Computed values

With HSE06@PBE, we obtain for a two-dimensional structure of Hf$_4$Se$_3$S$_5$ (in-plane strain: -1.2%, biaxial) a conduction band minimum below the vacuum level of 4.9 eV.
With PET-OMat-S (machine-learned potential), we obtain for Cs2RbInF6 [Fm-3m] (-3% uniaxial strain along [111]) an energy relative to the unstrained structure of 1.323 meV per atom and a σ$_{uniaxial}$ (tensile > 0) of -0.670 GPa.
With SevenNet-0 (machine-learned potential), we obtain for HfZrTiO$_6$ [P3m1] a volume per atom of 11 A^3/atom.
With PET-OMAD-S+D3(BJ) (machine-learned potential), we obtain for zinc-blende aluminium nitride (+1.6% equibiaxial strain in (001)) an energy relative to the unstrained structure of 4.347 meV per atom and a half-trace of the in-plane stress tensor (compression negative) of 4.103 GPa.
Calculations on K$_2$BiNbO$_6$ [Pmm2] (lattice parameters set to K$_2$TaNbO$_6$ values) with r²SCAN yield a mean nearest-neighbour distance of 2.117 Å and a ⟨d⟩ from the Bi site to its 6 NNs of 2.024 Å.
Calculations on Ta$_2$W$_2$Mo [I4mm] (+3% equibiaxial strain in (001)) with PW91 yield an electronic DOS in a window of about ±0.2 eV centered on the Fermi energy of 0.574 states/eV per atom.
With DFT-LDA, we obtain for Lu$_2$ScInN$_4$ [I-4m2] a calculated direct band gap of 0.504 eV.
Calculations on KNaVF$_6$ [F-43m] (+1% equibiaxial strain in (001)) with GGA-PBEsol yield a magnetization M of 0.1 μ_B/atom.
Calculations on NbVW$_2$Ge$_4$Si$_4$ [Pmmm] (shear strain of +2.25% between the [010] and [100] directions) with GGA-PBE yield a mean nearest-neighbour distance of 2.648 Å, a shortest bond length from W to its first coordination sphere of 2.652 Å and a largest W–ligand distance in the first coordination shell of 2.784 Å.
With PET-OMat-S (machine-learned potential), we obtain for Zn3Ge2 [P4/mbm] a formation energy of 0.2 eV/atom.
Calculations on PbSiS3 [R3c, no. 161] (uniaxial strain ε = -1% along [0001]) with GGA-PBEsol yield a volume per atom of 27 A^3/atom.
With r²SCAN, we obtain for Pb3ZrSn2O9 [Pmm2] a conduction-band effective mass of 0.41 m₀.
With GGA-PBE, we obtain for CuBi [R-3m] an electronic DOS in a window of about ±0.2 eV centered on the Fermi energy of 0.455 states/eV per atom and a Fermi velocity averaged over the Fermi surface of 11.99 10⁵ m/s.
Calculations on NaBiZr$_2$O$_6$ [P4/mmm] with MACE-MPA-0+D3(BJ) (machine-learned potential) yield a volume per atom of 14 A^3/atom.
Calculations on GeSi3C4 [Amm2] with GFN1-xTB (tight binding) yield a volume per atom of 12 A^3/atom.
With r²SCAN, we obtain for InAl$_2$Sb$_3$ [P3m1] a direction-averaged hole mass m$_h$ (harmonic mean) of 0.155 m₀.
Calculations on NaSi (sodium monosilicide) [C2/c] (+0.8% equibiaxial strain in (001)) with GGA-PBEsol yield a conduction-band effective mass of 0.30 m₀.
With GGA-PBEsol, we obtain for Ge5SSe2Te2 [Cm] (-4.5% biaxial strain in the (001) plane) a volume per atom of 22 A^3/atom.
With PBE+D3(BJ), we obtain for SiAsCl [Ima2] a lowest optical-branch frequency at the BZ center (negative for an imaginary mode) of -62.49 cm-1.
Calculations on GeSi$_{11}$ [Pmm2] (+3% uniaxial deformation along [010]) with GGA-PBEsol yield a largest Ge–ligand distance in the first coordination shell of 2.430 Å and a mean ε$_{trans}$ of -0.677 %.
With GGA-PBEsol, we obtain for Cs$_2$AgPBr$_6$ [P4/mmm] a calculated bandgap of 0.0 eV.
With rSCAN, we obtain for GaB$_5$As$_6$ [Pmm2] a direction-averaged hole mass m$_h$ (harmonic mean) of 0.273 m₀.
With GGA-PBEsol, we obtain for ReMoO$_6$ [P4/mmm] an a of 3.764 Å, a length of lattice vector c of 7.542 Å, a theoretical density of 5.875 g/cm3, a mean nearest-neighbour distance of 1.870 Å, a shortest bond length from Mo to its first coordination sphere of 1.882 Å and a largest Mo–ligand distance in the first coordination shell of 1.922 Å.
Calculations on Ga$_3$Sb$_3$Se$_4$Te$_5$ [Cm] with PBE+D3(BJ) yield a formation energy of -0.2 eV/atom.
Calculations on Ba$_2$TiSnO$_6$ [P4/mmm] (uniaxially strained by +4.5% along [110], zero transverse strain) with r²SCAN yield an energy relative to the unstrained structure of 23.62 meV per atom and a σ$_{uniaxial}$ (tensile > 0) of 12.42 GPa.
With GGA-PBEsol, we obtain for Mo$_6$O [P-31m] (lattice parameters set to Ti$_6$O values) an electronic DOS in a window of about ±0.2 eV centered on the Fermi energy of 0.905 states/eV per atom.
Calculations on LaAg3Si2 [P6/mmm] with GGA-PBEsol yield a formation energy of -0.2 eV/atom.
With GFN1-xTB (tight binding), we obtain for fluorite-type CoSi2 [Fm-3m] (+1.5% shear strain between [001] and [110]) an energy relative to the unstrained structure of 0.575 meV per atom and a stress in shear of 0.842 GPa.
Experimentally, ZnTe (F-43m) has a hole mass of 0.6 m_e (300 K). With GLLB-SC, we obtain for ZnTe (zinc telluride) a direction-averaged hole mass m$_h$ (harmonic mean) of 0.210 m₀.
With PBEsol+D3(BJ), we obtain for MgCdHgSe3 [P3m1] (+1.6% biaxial strain in the (11-20) plane) (remark: doubtful: the gap is so narrow that the bands may be inverted) a direction-averaged hole mass m$_h$ (harmonic mean) of 0.124 m₀.
Calculations on LaB$_6$ (lanthanum hexaboride) [Pm-3m] with GGA-PBE yield a lowest optical-branch frequency at the BZ center (negative for an imaginary mode) of 181.6 cm-1.
With GGA-PBE, we obtain for Ta$_2$W$_3$N$_5$ [P-6m2] (+1.6% equibiaxial strain in (0001)) a volume per atom of 11 A^3/atom.